First-principles data

At the B3LYP-D4/C-PCM level, the first intermediate in the aqueous cleavage of the Si-O bond of SiF3-OSiF3 (a cluster model of SiO2) by HF with H3O⁺ (3 further explicit waters, etchant at 1 mol/L, its parts already together, associative path; at this point: adduct) shows a Si-O distance (bond to the leaving group) of 1.669 Å.
According to B3LYP-D4/C-PCM, the second intermediate in the aqueous cleavage of the Si-O bond of Si(OSiH3)F2-OSiH3 (a cluster model of SiO2) by NH2OH (by its O) (3 further explicit waters, etchant at 1 mol/L, associative path; at this point: adduct) has a Si-O distance (bond to the leaving group) of 1.732 Å.